Task: estimate the DFT (r2SCAN) result for an O atom (bonded to 2 In, 1 Ga and 1 Zn at 1.90 to 2.32 Å) in amorphous mixed oxide of indium, gallium and zinc in the atomic proportions 2:1:1 (defect-free, quenched sample 2) (remark: such values missed their lab check; a learned potential made the glass).
Answer: ¹⁷O QCC (C_Q) -2.06 MHz and electric-field-gradient (EFG) asymmetry η 0.72